Simulation summary

When B2NP [R3m] (+2.4% uniaxial strain along [0001]) is calculated with PET-MAD-S 1.6 (machine-learned potential) (remark: without LO-TO splitting), the ω_max(Γ) is 965 1/cm.

When lutetium orthoniobate (LuNbO4) [Cmmm] is calculated with PBE, the incompressibility is 181 GPa.

When ScPdSn [F-43m] is calculated with MACE-MPA-0 (machine-learned potential), the vL (polycrystal) is 4.130 km s⁻¹, the transverse wave speed cT in a polycrystalline solid is 2.034 km s⁻¹ and the Debye temperature from elastic wave velocities is 241.4 K.

We ran PBEsol on ScSbSTe2 [Pm] and found that its mass per unit volume is 5.359 g cm⁻³, its average nearest-neighbor distance is 2.708 Å, its unit-cell edge length a is 6.992 Å, its cell parameter along the b axis is 4.040 Å, its cell length c is 10.30 Å and its lattice parameter β (conventional cell) is 104.6 degrees.